First-principles data

NbVW6 (space group Cmmm)
functional: r²SCAN
stiffness matrix element C11: 496 GPa
stiffness matrix element C12: 182 GPa
stiffness matrix element C13: 184 GPa
stiffness matrix element C22: 451 GPa
stiffness matrix element C23: 224 GPa
stiffness matrix element C33: 448 GPa

Mg2Ag3Zn (space group Cmmm)
functional: r²SCAN
average partial charge on magnesium by Bader partitioning: 1.56 e
average partial charge on silver by Bader partitioning: -1.11 e
average partial charge on zinc by Bader partitioning: 0.20 e

CaAgF5 (space group P-1)
functional: r²SCAN shifted to the HSE06 gap
calculated energy difference ΔE (absorption onset minus band gap): 0.02 eV
absorption threshold for vertical transitions at α = 10 μm⁻¹: 2.23 eV
coefficient of direct absorption for 589 nm light: 0.00 per μm
η_max of an ideal 0.5 μm thick solar cell (direct transitions only): 17.3 %

RuP3 (space group P-1)
functional: GW (G₀W₀@r²SCAN)
calculated band-gap energy: 1.5 eV

La4OsRhCl2 (space group P2/m)
functional: r²SCAN+rVV10
unscreened Drude plasma energy: 2.95 eV
smallest principal Drude plasma energy ħω_p: 1.11 eV
lowest plasmon frequency: 11.09 eV
solar energy absorption of an opaque layer: 60 %
daylight transmittance of a 10 nm film: 41 %
bandwidth of hyperbolic dispersion: 0.16 eV

Zr3Ir2CuZnGa2 (space group Amm2)
functional: r²SCAN
plasma energy: 3.07 eV
root-mean-square Fermi velocity: 3.35 ×10⁵ m/s
ρλ: 21.6 ×10⁻¹⁶ Ω m²
ω_p,min: 1.54 eV
largest principal value of ω_p: 4.76 eV
electrical resistivity times electron mean free path (ρ·λ) for transport along the best axis: 10.0 ×10⁻¹⁶ Ω m²

VF4 (space group Pnnm)
functional: r²SCAN+U+rVV10
m_e*[001]: 3.1 m₀

V6Mn5Ni (space group Immm)
functional: r²SCAN
Ni atomic magnetic moment μ(Ni): 0.34 Bohr magnetons

TiW2 (space group I4/mmm)
functional: r²SCAN
number of electrons in occupied 3d states per Ti atom: 2.9
DOS-weighted average of E − E_F over occupied Ti 3d states: -1.47 eV
number of electrons in occupied 5d states per W atom: 5.0
DOS-weighted average of E − E_F over occupied W 5d states: -2.15 eV

ZrTa5 (space group Cmmm)
functional: r²SCAN
interband imaginary permittivity ε″ at 0.5 eV: 95
interband imaginary permittivity ε″ at 0.75 eV: 29
interband imaginary permittivity ε″ at 1 eV: 16
interband imaginary permittivity ε″ at 1.25 eV: 12
interband imaginary permittivity ε″ at 1.5 eV: 9.2
interband imaginary permittivity ε″ at 2 eV: 6.2

Ba2PdZn6 (space group P-3m1)
functional: r²SCAN
average atomic basin volume of barium from Bader analysis: 27.6 Å3
average atomic basin volume of palladium from Bader analysis: 24.7 Å3
average atomic basin volume of zinc from Bader analysis: 21.5 Å3

Y2CuGa5 (space group I4mm)
functional: r²SCAN
formation energy from the elements: -0.5 eV/atom

CsNa2Tl3Cl6 (space group C2/m)
functional: r²SCAN+rVV10
E_above_hull: 61 meV/atom
cohesive energy of the solid: 3.15 eV/atom
mass density: 4.65 g/cm3
ΔE_f with SOC: -1.610 eV/atom

K2PdBr4 (potassium tetrabromopalladate(II)) (space group P4/mmm)
functional: r²SCAN+rVV10
density-of-states mass of conduction electrons: 1.2 m₀
electron effective density of states (Nc) at 300 K: 3.1e+19 cm^-3
splitting between the lowest and second-lowest conduction bands: 4.42 eV
hole eff. mass: 3.8 m₀
hole density-of-states effective mass: 7.3 m₀
effective DOS N_v (T = 300 K): 5e+20 cm^-3

Cu2AgAu9 (space group P4/mmm)
functional: r²SCAN
Re(ε) at 633 nm: -9.8
ε″(633 nm): 4.0

NiCoTe4 (space group P2/m)
functional: r²SCAN+rVV10
g(E_F): 0.35 per eV per atom

MoBe12 (space group I4/mmm)
functional: r²SCAN
minimum Be–Be interatomic distance: 2.10 Å
shortest Mo–Be bond length: 2.53 Å

LuMn2Ge2 (space group I4/mmm)
functional: r²SCAN
formation energy from the elements: -0.5 eV/atom

AgGa2 (space group P-3m1)
functional: r²SCAN
formation energy from the elements: 0.0 eV/atom

Rb2KNaCl4 (space group Imma)
functional: HSE06
calculated band-gap energy: 6.3 eV

Sr5Pd2 (space group C2/c)
functional: r²SCAN
number of electrons in occupied 4d states per Pd atom: 9.7
DOS-weighted average of E − E_F over occupied Pd 4d states: -2.78 eV

Ag5OF5 (space group C2/m)
functional: r²SCAN
average partial charge on silver by Bader partitioning: 0.91 e
average partial charge on oxygen by Bader partitioning: -0.90 e
average partial charge on fluorine by Bader partitioning: -0.73 e

TiNi4Rh (space group P6/mmm)
functional: r²SCAN
minimum Ni–Ni interatomic distance: 2.34 Å
shortest Ti–Rh bond length: 2.49 Å

hexagonal pentavanadium trisilicide
functional: r²SCAN
d ln M/d ln V: 4.58
inverse volume compressibility: 178 GPa